Simulation summary

BiHf2SbTi4 in P-1 by rMS-RPBEl => D(E) averaged from about 0.4 eV below to about 0.4 eV above EF 0.783 states/eV per atom
Au3BiCa2 in P6/mmm, Mg-on-Ca substitution (Mg_Ca) (next to 8 Au, 4 Bi and 2 Ca), with 25% magnesium by mBEEF (remark: doubtful) => D(E) averaged from about 0.4 eV below to about 0.4 eV above EF 0.303 states/eV per atom
Ti2Sn in P63/mmc, Lu substituting for Ti (11-fold site), 25% Lu by rMS-RPBEl => D(E) averaged from about 0.4 eV below to about 0.4 eV above EF 0.963 states/eV per atom
FeGaMn2 in P4/mmm, neutral H interstitial (H_i), simulation box of 32 atoms by DFT (r2SCAN) (remark: doubtful: it relaxed to a cell whose proportions differ from the given one's by over 8%) => D(E) averaged from about 0.4 eV below to about 0.4 eV above EF 0.594 states/eV per atom, spin polarisation near the Fermi level -55.72 %, net spin magnetic moment per cell 73.15 μ_B, maximum atom-resolved spin moment 3.468 μ_B
Pd4Sc5Si6 in C2/m by r2SCAN+D3(BJ) => D(E) averaged from about 0.4 eV below to about 0.4 eV above EF 0.290 states/eV per atom
InRuZr6 in R-3, neutral native In interstitial (In_i), simulation box of 32 atoms by r2SCAN+D3(BJ) => D(E) averaged from about 0.4 eV below to about 0.4 eV above EF 0.929 states/eV per atom
CaGe2LaPd4 in P-6m2, Sn-on-Ge substitution (Sn_Ge), 1-in-8 replacement by DFT-PBEsol => D(E) averaged from about 0.4 eV below to about 0.4 eV above EF 0.573 states/eV per atom
CInZr3 in Pm-3m by hybrid DFT (HSE06) => D(E) averaged from about 0.4 eV below to about 0.4 eV above EF 0.400 states/eV per atom, Hill-averaged shear modulus GH 88.79 GPa, aggregate Young's modulus Y (VRH) 221.0 GPa, single-crystal elastic constant C11 288.7 GPa, single-crystal elastic constant C12 71.86 GPa, single-crystal elastic constant C44 77.68 GPa
B2Fe3U in P6/mmm, neutral B vacancy (V_B), simulation box of 36 atoms by DFT (LDA) => D(E) averaged from about 0.4 eV below to about 0.4 eV above EF 1.053 states/eV per atom
Ni15PdSb8Zr8 in P3m1 by TM => D(E) averaged from about 0.4 eV below to about 0.4 eV above EF 0.609 states/eV per atom
GaIrY in Pnma, Sc-on-Y substitution (Sc_Y), 1-in-8 replacement by HLE17 => D(E) averaged from about 0.4 eV below to about 0.4 eV above EF 0.600 states/eV per atom
BGe3Nb5 in P6_3/mcm, Sb-on-Ge substitution (Sb_Ge), with 16.7% antimony by optB88-vdW => D(E) averaged from about 0.4 eV below to about 0.4 eV above EF 0.554 states/eV per atom
Ti3Pd4Ag in Pmma, Li substituting for Pd (site 2 of 2), 1 in 16 by DFT (r2SCAN) => D(E) averaged from about 0.4 eV below to about 0.4 eV above EF 0.705 states/eV per atom, spin polarisation near the Fermi level 17.04 %, net spin magnetic moment per cell 7.024 μ_B, maximum atom-resolved spin moment 0.839 μ_B
AsP3Sb4Sc8 in I4/mmm by hybrid DFT (HSE06) => D(E) averaged from about 0.4 eV below to about 0.4 eV above EF 0.100 states/eV per atom, mixing enthalpy with respect to P4/mmm Sc2AsSb and P4/mmm Sc2PSb -0.381 meV/atom
Bi2RuZr6 in P31m, neutral antisite Ru on the Bi sublattice (Ru_Bi), simulation box of 27 atoms by optB86b-vdW => D(E) averaged from about 0.4 eV below to about 0.4 eV above EF 1.014 states/eV per atom
AlPt3 in P4/mbm, Bi-on-Pt substitution (Bi_Pt) (site 3 of 3), 1-in-24 replacement by vdW-DF3-opt2 => D(E) averaged from about 0.4 eV below to about 0.4 eV above EF 0.436 states/eV per atom
InNTi2 MAX phase, Pt-on-Ti substitution (Pt_Ti), 1-in-16 replacement by DFT (r2SCAN) => D(E) averaged from about 0.4 eV below to about 0.4 eV above EF 0.464 states/eV per atom
B2Ir5Mg2Ti in P4/mbm, N-on-B substitution (N_B), 1-in-8 replacement by r2SCAN+SOC => D(E) averaged from about 0.4 eV below to about 0.4 eV above EF 0.201 states/eV per atom
CaP2Pd2 in P2/m, neutral B interstitial (B_i), simulation box of 30 atoms by optB88-vdW => D(E) averaged from about 0.4 eV below to about 0.4 eV above EF 0.330 states/eV per atom
HfPt3Se5Te3 in P3m1, As substituting for Te (site 2 of 3), 1 in 9 by rVV10 => D(E) averaged from about 0.4 eV below to about 0.4 eV above EF 0.307 states/eV per atom
As2CaSb2Sr7 in Immm, near configuration by rev-vdW-DF2 => D(E) averaged from about 0.4 eV below to about 0.4 eV above EF 0.503 states/eV per atom
N2TiZr in P4mm, Sn-on-Ti substitution (Sn_Ti) (site 2 of 4), with 12.5% tin by DFT (r2SCAN) => D(E) averaged from about 0.4 eV below to about 0.4 eV above EF 0.416 states/eV per atom
L12 Ir3Ti in Pm-3m, Ni-on-Ir substitution (Ni_Ir), 1-in-24 replacement by DFT-PBEsol => D(E) averaged from about 0.4 eV below to about 0.4 eV above EF 0.719 states/eV per atom
zeta-Cu10Sn3 in P6_3/m, Al-on-Sn substitution (Al_Sn), 1-in-6 replacement by optB86b-vdW (remark: doubtful) => D(E) averaged from about 0.4 eV below to about 0.4 eV above EF 0.227 states/eV per atom
WRu6Al5 in Cmmm, neutral W-on-Al antisite (site 3 of 3), 36-atom cell by optB88-vdW => D(E) averaged from about 0.4 eV below to about 0.4 eV above EF 0.424 states/eV per atom
Hf5In3 in P63/mcm by SCAN => D(E) averaged from about 0.4 eV below to about 0.4 eV above EF 0.804 states/eV per atom
Ta2Zr in Fd-3m, neutral Ta vacancy (V_Ta), simulation box of 24 atoms by N12 => D(E) averaged from about 0.4 eV below to about 0.4 eV above EF 1.417 states/eV per atom
Pd3Se4 in P-1, S-on-Se substitution (S_Se) (5-fold site), 1-in-20 replacement by DFT (r2SCAN) => D(E) averaged from about 0.4 eV below to about 0.4 eV above EF 0.466 states/eV per atom
AgBa2CIr in P4/mmm, neutral Ir vacancy (V_Ir), simulation box of 30 atoms by SOGGA => D(E) averaged from about 0.4 eV below to about 0.4 eV above EF 0.520 states/eV per atom
BiPd9Sn2 in P4/mmm by MS2 => D(E) averaged from about 0.4 eV below to about 0.4 eV above EF 0.364 states/eV per atom
Cu2MgY in Fm-3m, Sc-on-Y substitution (Sc_Y), 1-in-8 replacement by hybrid DFT (HSE06) => D(E) averaged from about 0.4 eV below to about 0.4 eV above EF 0.589 states/eV per atom
Sc4Cu2GaAl in R-3m, Pb substituting for Al, 1 in 4 by hybrid DFT (HSE06) => D(E) averaged from about 0.4 eV below to about 0.4 eV above EF 0.456 states/eV per atom